Crystal; Case; Functional; Remark; Total cross section for ionization by electron impact at 70 eV [Å²]; Total cross section for ionization by electron impact at 100 eV [Å²]; Total cross section for ionization by electron impact at 200 eV [Å²]; Total cross section for ionization by electron impact at 500 eV [Å²]; Total cross section for ionization by electron impact at 1000 eV [Å²]
gaseous BMe(NH2)2; name: diamino(methyl)borane; binary-encounter-Bethe (BEB) theory on G0W0 levels//ωB97X-D3(BJ); not checked against measurements; 10.8; 10.5; 8.37; 4.92; 2.98
gaseous RuO2I2; name: diiododioxoruthenium; binary-encounter-Bethe (BEB) theory on G0W0 levels//ωB97X-D3(BJ); not checked against measurements; 18.0; 17.2; 13.5; 7.94; 4.81
gaseous SiI2; name: diiodosilylene; binary-encounter-Bethe (BEB) theory on G0W0 levels//ωB97X-D3(BJ); not checked against measurements; 14.7; 13.2; 9.39; 5.06; 2.96
gaseous SiCl2(NEtMe); name: dichloro(ethylmethylamido)silicon; binary-encounter-Bethe (BEB) theory on G0W0 levels//ωB97X-D3(BJ); not checked against measurements; 21.1; 20.3; 15.7; 9.05; 5.44
gaseous SeCl(OSiMe3); name: chloro(trimethylsiloxo)selenium; binary-encounter-Bethe (BEB) theory on Hartree-Fock orbitals with an ωB97M-V threshold; not checked against measurements; 19.5; 18.9; 14.8; 8.60; 5.18
gaseous Al(OiPr)2; name: diisopropoxoaluminium; binary-encounter-Bethe (BEB) theory on G0W0 levels//ωB97X-D3(BJ); not checked against measurements; 24.1; 23.5; 18.7; 11.0; 6.66
gaseous Cu(OMe)2; name: dimethoxocopper; binary-encounter-Bethe (BEB) theory on G0W0 levels//ωB97X-D3(BJ); not checked against measurements; 12.8; 13.1; 11.5; 7.45; 4.75
gaseous LaH2(NH2); name: amidodihydridolanthanum; binary-encounter-Bethe (BEB) theory on G0W0 levels//ωB97X-D3(BJ); not checked against measurements; 10.7; 10.0; 7.57; 4.28; 2.56
gaseous InCp3; name: tris(cyclopentadienyl)indium; binary-encounter-Bethe (BEB) theory on G0W0 levels//ωB97X-D3(BJ); not checked against measurements; 41.8; 40.3; 31.8; 18.6; 11.3
gaseous LaCl2(NEt2); name: dichloro(diethylamido)lanthanum; binary-encounter-Bethe (BEB) theory on Hartree-Fock orbitals with an ωB97M-V threshold; not checked against measurements; 24.0; 23.2; 18.2; 10.6; 6.38
gaseous TeOF; name: fluorooxotellurium; binary-encounter-Bethe (BEB) theory on G0W0 levels//ωB97X-D3(BJ); not checked against measurements; 7.02; 7.03; 5.86; 3.59; 2.21
gaseous IrBr3; name: iridium tribromide; binary-encounter-Bethe (BEB) theory on G0W0 levels//ωB97X-D3(BJ); not checked against measurements; 19.1; 18.0; 13.7; 7.84; 4.70